Simulation summary

| Crystal | Symmetry | Functional | Result |
|---|---|---|---|
| barium palladium bismuth antimonide Ba2Pd4BiSb3 | P-4m2 | r²SCAN+rVV10 | reflectivity for light of wavelength 450 nm 27 %; reflectivity for light of wavelength 550 nm 41 %; reflectivity for light of wavelength 633 nm 59 %; reflectivity for light of wavelength 650 nm 60 % |
| C8H12Li2N2O13 | P21/m | r²SCAN + spin-orbit coupling | hole-band spin splitting 0.00 meV; VB spin-splitting coefficient α 0.00 eV Å; spin-splitting energy ΔE (CB) 0.00 meV; k-linear conduction-band spin-splitting coefficient 0.00 eV Å |